Calculated properties

formula; case; theory; remark; result
amorphous phase of In-Ga-Zn-O with 2:1:1 cation stoichiometry; "O atom (bonded to 3 In and 1 Ga; 2.91 Å from the defect) at interstitial H (charge -1; as a hydroxyl; nearest metals Ga at 2.4 Å, Ga at 2.7 Å, In at 2.7 Å, Ga at 2.8 Å and Ga at 3.1 Å)"; HSE06 on r2SCAN geometries; "such values missed their lab check; a learned potential made the glass; the structure isn't a minimum in HSE06; it may ionize in a larger cell; metals trap two of the electrons, and in HSE06 such forms are almost never as stable as charge +1"; quadrupole coupling C_Q of ¹⁷O 2.58 MHz
amorphous-phase InGaZnO4; "O atom (bonded to 2 Ga and 1 Zn; 3.53 Å from the defect) at an O vacancy (charge 0; the missing O was bonded to 1 In and 3 Ga; nearest metals Ga at 1.8 Å, Ga at 2.3 Å, Ga at 2.3 Å, In at 2.4 Å and Ga at 3.6 Å)"; LAK on r2SCAN geometries; "such values missed their lab check; a learned potential made the glass; it may ionize in a larger cell"; quadrupole coupling C_Q of ¹⁷O 5.10 MHz
Ga-Zn-O in the amorphous phase (Ga:Zn at. ratio 1:5); O atom (bonded to 1 Ga and 2 Zn at 1.83 to 1.98 Å) (the higher in coupling of 2 such), melt-quench model no. 2, without defects; DFT-r2SCAN; "such values missed their lab check; a learned potential made the glass"; "quadrupole coupling C_Q of ¹⁷O 4.03 MHz; field-gradient asymmetry η 0.84"
amorphous phase of In-Ga-Zn-O with 2:1:3 cation stoichiometry; "O atom (bonded to 1 In, 1 Ga and 1 Zn; 3.91 Å from the defect) at interstitial H (charge -1; as a hydroxyl; nearest metals Zn at 2.5 Å, Zn at 2.5 Å, Zn at 2.6 Å, In at 2.7 Å and In at 2.7 Å)"; HSE06 on r2SCAN geometries; "such values missed their lab check; a learned potential made the glass; metals trap two of the electrons, and in HSE06 such forms are almost never as stable as charge +1; includes a lasting rearrangement of the glass"; quadrupole coupling C_Q of ¹⁷O 5.12 MHz
amorphous phase of In-Ga-Zn-O with 1:3:6 cation stoichiometry; "O atom (neighbours Zn at 1.92 Å (which has 4 O), Zn at 2.00 Å (5 O), In at 2.02 Å (4 O); 2.41 Å from the defect) at an O vacancy holding one H (charge -1; as H on metal; the missing O was bonded to 1 Ga and 2 Zn; nearest metals Ga at 1.5 Å, Zn at 1.7 Å, Zn at 1.8 Å, Zn at 2.7 Å and Ga at 3.3 Å)"; HSE06 on r2SCAN geometries; "such values missed their lab check; a learned potential made the glass; metals trap two of the electrons, and in HSE06 such forms are almost never as stable as charge +1"; "quadrupole coupling C_Q of ¹⁷O -5.21 MHz; field-gradient asymmetry η 0.73"
amorphous phase of In-Ga-Zn-O with 4:2:3 cation stoichiometry; "O atom (bonded to 2 Ga and 1 Zn; 3.86 Å from the defect) at interstitial H (charge -1; as a hydroxyl; nearest metals Zn at 2.4 Å, Ga at 2.5 Å, Zn at 3.0 Å, In at 3.2 Å and Ga at 3.3 Å)"; LAK on r2SCAN geometries; "such values missed their lab check; a learned potential made the glass; it may ionize in a larger cell; metals trap two of the electrons, and in HSE06 such forms are almost never as stable as charge +1; includes a lasting rearrangement of the glass"; quadrupole coupling C_Q of ¹⁷O 5.39 MHz
amorphous In-Ga-Zn oxide (In:Ga:Zn = 3:1:2); "O atom (bonded to 3 In and 1 Zn; 3.05 Å from the defect) at an O vacancy (charge 0; the missing O was bonded to 2 In and 1 Ga; nearest metals In at 1.7 Å, In at 2.3 Å, Ga at 2.4 Å, Ga at 3.1 Å and Zn at 3.5 Å)"; HSE06 on r2SCAN geometries; "such values missed their lab check; a learned potential made the glass; it may ionize in a larger cell"; quadrupole coupling C_Q of ¹⁷O -2.78 MHz
In-Ga-O in the amorphous phase (In:Ga at. ratio 3:1); "O atom (bonded to 3 In and 1 Ga; to 3 In without the defect; 2.96 Å from the defect) at an O vacancy holding one H (charge +1; as H on metal; the missing O was bonded to 3 In and 1 Ga; nearest metals In at 2.0 Å, In at 2.2 Å, In at 2.3 Å, Ga at 2.9 Å and In at 3.7 Å)"; HSE06 on r2SCAN geometries; "such values missed their lab check; a learned potential made the glass"; quadrupole coupling C_Q of ¹⁷O -1.15 MHz
amorphous phase of In-Ga-Zn-O with 2:1:2 cation stoichiometry; O atom (bonded to 3 In and 1 Zn at 1.96 to 2.19 Å), melt-quench model no. 2, without defects; DFT-r2SCAN; "such values missed their lab check; a learned potential made the glass"; "quadrupole coupling C_Q of ¹⁷O 2.59 MHz; field-gradient asymmetry η 0.34"